| formula | symmetry | case | measured | method | remark | result |
|---|---|---|---|---|---|---|
| pair of neutral H and Re atoms in vacuum | - | pair potential normalized to the Coulomb repulsion of the bare nuclei, lowest electronic state obtained | - | scalar-relativistic r2SCAN | not checked against measurements; lacks spin-orbit coupling, which matters here | screening function χ at an internuclear separation of 0.45 Å 0.0743; screening function χ at an internuclear separation of 0.5 Å 0.0607; screening function χ at an internuclear separation of 0.6 Å 0.0406; screening function χ at an internuclear separation of 0.7 Å 0.0272; screening function χ at an internuclear separation of 0.8 Å 0.0180; screening function χ at an internuclear separation of 0.9 Å 0.0115 |
| Ga₂Ni₃Y | P6/mmm | r2SCAN-optimized geometry | - | r²SCAN | - | areal ballistic conductance for transport normal to the (0001) plane 0.839 ×10¹⁵ S/m²; areal ballistic conductance for transport normal to the (101̄0) plane 0.261 ×10¹⁵ S/m²; areal ballistic conductance for transport normal to the (112̄0) plane 0.257 ×10¹⁵ S/m²; areal ballistic conductance for transport normal to the (101̄1) plane 0.759 ×10¹⁵ S/m² |
| amorphous HfO2 between TiN(001) electrodes with 5.2 more O per nm² | - | Ti atom (bonded to 1 H at 1.78 Å and 6 N at 2.05 to 2.18 Å; bonded to the added H; 2.2 Å into the electrode from the electrode's outer plane) at interstitial H (3.2 Å into the electrode from the electrode's outer plane) in a stack | - | PBEsol ΔSCF on r2SCAN geometries | atoms' shifts narrowly missed their lab check; one small model of the interface; the stack has a lower, rebuilt form | ΔEB(Ti 2p) relative to the same atom in the defect-free system -0.06 eV; initial-state component of the Ti 2p CLS vs. the same atom in the defect-free cell -0.04 eV; Ti 2p ΔBE, final-state part (with defect minus without, same atom) -0.02 eV |
| CCHC adsorbed on Rh(111) already carrying 4.0 C adatoms per square nanometre | - | supercell area of 1.01 nm² | - | rev-vdW-DF2 | this method missed its lab check on clean surfaces; the layer rearranges into a higher form than its reference, and a lower one may exist | formation energy ΔEf with respect to gaseous CH₄ and H₂ 4.43 eV; adsorption energy difference from the bare surface (positive if weaker) 0.57 eV |
| the third transition state in the aqueous cleavage of the Si-Ge bond of Si(GeH3)(OH)2-GeH3 (a cluster model of SiGe) by NH2O⁻ | - | 3 further explicit waters, etchant at 1 mol/L, associative path; at this point: H transfer | - | ωB97M-V/SMD//B3LYP-D4 | - | intrinsic atomic orbital partial charge on the central silicon atom 1.53 e; partial charge on the leaving germanium from intrinsic atomic orbital analysis -0.10 e |
| Ti5Si3 | P63/mcm | Na migration by the vacancy mechanism, on Ti's site, paired with a vacancy of Ti, rich limits set by the pure elements or spontaneous vacancies, ignoring other compounds | - | PBEsol on r2SCAN geometries | the same calculation in r2SCAN missed its lab check; diffusion in real samples may be far faster | Ea for diffusion, equilibrium cv, Ti-rich 5.58 eV; Ea for diffusion, equilibrium cv, Si-rich 4.23 eV |
| rutile cell of 8 TiO₂ formula units with 2 Ti replaced with Y and 1 O atom removed | - | lowest-energy configuration found, (110) film epitaxially strained to IrO₂, space group Cm, axes of the ideal rutile cell with a ≤ b | - | r2SCAN+rVV10 | not checked against measurements; the rutile cell is partly reconstructed; for one orientation of the dopants | a-axis length 4.529 angstrom; b 4.820 angstrom; cell parameter along the c axis 3.167 angstrom; V per formula unit 34.00 Å^3; max(abs(α − 90°), abs(β − 90°), abs(γ − 90°)) 10.4 ° |
| vacuum-separated HfO₂ (111) slab containing 5 cation layers and constructed from the monoclinic structure (space group P21/c) | - | double-sided HCl adsorption, 1 per side per 49 Å² cell | - | r2SCAN+rVV10 | not checked against measurements | γ_surf (mean of both faces, relative to the crystal and free HCl at 0 K) 1.03 J m⁻²; E_rel w.r.t. monoclinic P21/c bulk and HCl(g) at 0 K 313.3 meV per cation; average adsorption energy E_ads per HCl molecule, referenced to the clean slab (negative if favourable) -2.114 eV |
| a-SiO₂ with Si-CH₃ species at an areal density of 4.1 nm⁻² | - | etch step (*O)2Si(CH3)2 + HCl(g) → (*O)2SiCl(CH3) + CH4(g) (HCl replacing CH3), Si site with initial bond lengths Si-O 1.64, 1.65 Å and Si-C 1.84, 1.85 Å, breaking the 1.84 Å bond, 1.45 nm² cell | - | rev-vdW-DF2//r2SCAN+rVV10 | not checked against measurements; one patch of a glass that a learned potential made; one site of one small amorphous model | adsorption energy ΔE_ads of the unreacted species (more negative = more strongly bound) -0.31 eV |
| amorphous W₂N with one added Mg atom | - | initial guess: largest voids, structure relaxed, mean across sites | - | RPBE on r2SCAN geometries | the same calculation in r2SCAN missed its lab check; a learned potential made the glass; the glass settled further at some sites; single hops understate the barrier to diffusion | smallest single-jump activation barrier 1.62 eV; solution energy at the transition state of the lowest-barrier hop (bulk Mg reference) 1.58 eV |
| the aqueous oxidation of the Si-H bond of Si(OSiH3)3-H (a cluster model of silicon's native oxide) by peracetic acid with HF | - | 3 further explicit waters, etchant at 1 mol/L, its parts already together, multistep oxidation | - | PBE0-D3(BJ)/SMD//B3LYP-D4 | this method missed its lab check; in ωB97M-V/SMD it lies below a neighboring minimum, so is no barrier from that side | Gibbs energy of activation for TS1 measured from the separated reactants (Si-O formation and H transfer, 25 °C) 72.3 kJ mol⁻¹ |
| Sb-substituted SiGe (F-43m, Ge-site dopant fraction 6.25%, dopant concentration 1.5×10²¹ cm⁻³) | - | ordered alloy phase, periodic dopants in the neutral charge state, undoped r2SCAN lattice vectors, spin-orbit effects omitted | - | TASK on r2SCAN geometries | not checked against measurements; the sampled k-points may miss some valleys | εF − εc 0.374 eV |
| amorphous Ta₄N₅ with one added La atom | - | initial guess: largest voids, structure relaxed, mean across sites | - | r²SCAN | this method missed its lab check; a learned potential made the glass; other atoms move most in some hops; the glass settled further at some sites; single hops understate the barrier to diffusion | smallest single-jump activation barrier 2.33 eV; solution energy at the transition state of the lowest-barrier hop (bulk La reference) 1.33 eV |
| theta-Al₂O₃ (010) slab model (space group C2/m, 3 cation layers, no substrate) | - | indices in the a, b, c = 11.8, 2.9, 5.6 Å setting, adsorbate-free | - | HSE06 on r2SCAN+rVV10 geometries | not checked against measurements; the film left that phase as it relaxed, and what it became depends on the search | surface excess energy per unit area relative to the parent crystal, averaged over both sides 1.176 J m⁻²; energy relative to the bulk α (corundum, R-3c) phase 828.4 meV per cation; magnitude of the vacuum-level offset between the two faces 0.00 eV |
| tetragonal BTO | - | Cr substituting for Ti (Cr_Ti) | - | DD-RSH-CAM | the perfect host is probably unstable at 0 K; a further charge may be stable; this method missed its lab check | most positive stable charge 2 e; q_min (lowest stable charge state) -1 e |
| the reaction Al(CH3)2Cl* → Al(CH3)Cl* + CH3* on Al-terminated θ-CuAl2(001) precovered with 15.7 Al per nm² | - | 1.46 nm² cell | - | rev-vdW-DF2 | this method missed its lab check on clean surfaces' barriers | reaction barrier measured from the adsorbed reactant 0.20 eV; transition-state energy relative to the gas-phase reactant -0.99 eV; coverage-induced shift of the transition-state energy from its clean-surface value, both relative to the gas phase -0.01 eV |
| surface decomposition of SiClF₂* to SiClF* + F* on the Si termination of TaSi₂(101̄2) | - | - | - | optB88-vdW//rev-vdW-DF2 | the same calculation in rev-vdW-DF2 missed its lab check; the top lies below the separated reactants or products | reaction barrier measured from the adsorbed reactant 0.26 eV |
| Cu2O(100) with 5.6 bridging OH per nm² (a model of copper's native oxide) | - | full inhibitor layer of aniline (bound by aniline + OH* → C6H6N* + H2O), 1.43 nm² cell, 4.2 molecules per nm² | - | rev-vdW-DF2//r2SCAN+rVV10 | r2SCAN+rVV10 missed its lab check on layers' densities and losses | mean energy of reaction per molecule -0.37 eV; ΔEr of re-attaching the weakest-held molecule -0.46 eV |
| Si–N bond rupture upon H₃PO₄ attack on the silicon nitride model compound Si(OH)₃-NH₂ in aqueous media | - | 3 additional explicit H₂O, etchant at 1 mol L⁻¹, associative reaction path | - | LC-ωPBE-D3(BJ)/SMD//B3LYP-D4 | this method missed its lab check; ωB97M-V's Si-N barriers are far below those from measured etch rates | Gibbs free energy barrier at 25 °C (largest rise from the reactants or any preceding minimum) 32.2 kJ mol⁻¹; common logarithm of the transition-state theory (TST) rate per bond per second in 1 molar etchant at 25 °C 7.2 |
| BH3 adsorbed on bare Cu(111) | - | coverage 1.14 per nm², intact | - | RPBE | the same calculation in r2SCAN+rVV10 missed its lab check | adsorption energy using one-half the total energy of free B₂H₆ as the zero -0.02 eV |
| NiSi2 | - | open step along [11-2] on the (111) surface, fluorite structure, unreconstructed, terrace ending in a whole Si-Ni-Si layer, one layer high, from the vicinal (132) surface with terraces 7.6 Å wide, third lowest-energy edge termination in PBEsol at midway chemical potentials, whose least coordinated atom is Ni with 4 neighbours, with 1 fewer Si atom per period than the crystal and its terraces would have, for the Ni atom with 4 neighbours within 2.80 Å | - | GGA-PBEsol | - | outward displacement from the bulk position normal to the vicinal surface -0.21 angstrom; average relative bond-length change Δd/d_bulk -4.8 %; centre of the occupied d band (εd − EF) -2.29 eV |
| inward diffusion of B at the Ru/Si-terminated CsCl-type RuSi(110) surface | - | 1.4 B atoms per nm², from the lowest-energy adsorption site to the lowest-energy subsurface site at depth ≤ 2.15 Å | - | BEEF-vdW + harmonic transition-state theory on rescaled rev-vdW-DF2 geometries and vibrations | not checked against measurements | log₁₀ k (T = 200 °C, k in s⁻¹) 10.9; log₁₀ k (T = 300 °C, k in s⁻¹) 11.3; log₁₀ k (T = 400 °C, k in s⁻¹) 11.5 |
| monoclinic gallium(III) oxide | - | Cr substituting for Ga (Cr_Ga), charge +1, spin 1, on the Ga site with 6 O at a mean 2.00 Å, about Cs symmetry, nucleus: O with 1 Cr at 1.85 Å and 2 Ga at 1.89 Å, 1.85 Å from the atom with the most spin | - | HSE | - | a_iso(¹⁷O) 7.33 MHz; axial component of the ¹⁷O hyperfine tensor, (A∥ − A_iso)/2 5.11 MHz; quadrupolar coupling constant χ of oxygen-17 3.87 MHz; asymmetry parameter η 0.47; site spin magnetisation (Voronoi-cell integration) -0.049 electrons; site-projected net spin of s character (PAW sphere) -0.002 electrons |
| ordered Hf₀.₅Zr₀.₅O₂ | Pc | N substituting for O (N_O), polar orthorhombic phase, Hf and Zr in alternate (001) planes, charge +2, spin 1/2, on the O site with 2 Hf and 1 Zr at a mean 2.11 Å, about C1 symmetry, nucleus: O with 1 N at 1.38 Å, 2 Hf at 2.21 to 2.29 Å and 1 Zr at 2.45 Å, 1.38 Å from the atom with the most spin | - | PBEsol on HSE06 geometries | - | a_iso(¹⁷O) -5.07 MHz; axial component of the ¹⁷O hyperfine tensor, (A∥ − A_iso)/2 -25.8 MHz; quadrupolar coupling constant χ of oxygen-17 -10.3 MHz; site spin magnetisation (Voronoi-cell integration) 0.152 electrons |
| a shorted capacitor of wurtzite AlN (0001) between Pt(001) electrodes | - | 8 cation planes thick, fcc Pt strained to fit the film, abrupt single-domain model | - | RPBE on r2SCAN+rVV10 geometries | the same calculation in r2SCAN+rVV10 missed its lab check; includes any change in the interface's bonding | n-type Schottky barrier for P away from the electrode relative to P toward it -0.15 eV |
| TiBr₂ on the γ-TiAl(110) surface terminated by Al | - | - | - | rev-vdW-DF2 | this method missed its lab check | ΔEf (vs. Ti(s), HBr(g), H₂(g)) -3.88 eV |
| C36 NbZn2 | P63/mmc | - | a = 5.06, c = 16.35 Å (hexagonal) | r²SCAN | - | cell length a 5.017 angstrom; unit-cell edge length c 16.216 angstrom |
| bare Mo(110) | - | reaction Hf(NMe2)4 → Hf(NMe2)3* + NMe2* (Hf(NMe2)4 = tetrakis(dimethylamido)hafnium) at a full inhibitor layer of ethanol (bound by EtOH → C2H5O* + ½ H2; 5.9 per nm²), less one molecule per cell,, 1.54 nm² cell | - | r2SCAN+rVV10 | not checked against measurements; a product has no bond to the surface, and might desorb; the inhibitors move aside, over an unknown barrier; the reference layer relaxed to a lower form | energy of the adsorbed products relative to the separated reactants 1.18 eV |
| F_O defect in a-In-Ga-Zn-O with a cation ratio of In:Ga:Zn = 1:1:4 | - | - | - | r²SCAN | a learned potential made the glass; not checked against measurements; the sites that gave a value needn't be typical | width (standard deviation) of the distribution over sites of V_O filling energies (from half a molecule of F₂, charge going from 0 to +1, EF = E_CBM) 0.29 eV; width (standard deviation) of the distribution over sites of V_O filling energies (from half a molecule of F₂, charge going from +2 to +1, EF = E_CBM) 0.16 eV |
| the sublimation Ga2(C8H15N2)2(Et)4(s) → Ga2(C8H15N2)2(Et)4(g) (C8H15N2 has SMILES CCC(C)N=C1CCC[N-]1) | - | molecular crystal, space group P21/c, 2 formula units per primitive cell, hypothetical packing copied from the Al analogue | - | r2SCAN-D4//rev-vdW-DF2 | the same calculation in rev-vdW-DF2 missed its lab check on differences between like compounds | static sublimation energy without vibrational contributions 145.2 kJ mol⁻¹; molar enthalpy of sublimation at T = 298 K 142.4 kJ mol⁻¹; ΔE_disp (D4 part of the static sublimation energy) 103.6 kJ mol⁻¹ |
| gas-phase reaction NbEt5 → NbHEt4 + C2H4 | - | - | - | r2SCAN-D4//PBE0-D3(BJ) | not checked against measurements | reaction enthalpy at 298 K 107.2 kJ mol⁻¹ |
| clean (101̄0)-oriented β-Si₃N₄ surface | - | etch step *NH + HBr(g) → Br (on 1 Si) + *NH-H (HBr splitting its H-Br bond; once the site has reacted with 1 HBr), cell area 1.32 nm² | - | rev-vdW-DF2//r2SCAN+rVV10 | not checked against measurements; other bonds change too | energy of the product state with respect to the non-interacting reactants -3.87 eV |